Calculations on a sheet of W2MoS6 in Cm (1 layer) with rev-vdW-DF2 (remark: doubtful: it includes the strain energy of another functional's geometry) yield a formation enthalpy of -0.96 eV/atom.

Calculations on Na2PtH6 in Fm-3m with SevenNet-l3i5 (machine-learned potential) yield a formation enthalpy of -0.34 eV/atom.

Calculations on Sr2ZrTiO6 in P4/mmm with GGA-PBE (remark: doubtful: it includes the strain energy of another functional's geometry) yield a formation enthalpy of -3.17 eV/atom.

With GGA-PBEsol, we obtain for PtPdSi4 in R-3m (remark: doubtful: it includes the strain energy of another functional's geometry) a formation enthalpy of -0.20 eV/atom.

Calculations on TiInO3 in R3c with SCAN (remark: doubtful: it includes the strain energy of another functional's geometry) yield a formation enthalpy of -2.44 eV/atom.

With DFT-LDA, we obtain for Ni5PtSi3 in Amm2 (remark: doubtful: it includes the strain energy of another functional's geometry) a formation enthalpy of -0.59 eV/atom.

Calculations on natisite-type Li2TiSiO5 with DFT-LDA (remark: doubtful: it includes the strain energy of another functional's geometry) yield a formation enthalpy of -3.06 eV/atom.

Calculations on SnSiGeC3 in Cm with SevenNet-0 (machine-learned potential) yield a formation enthalpy of 0.40 eV/atom.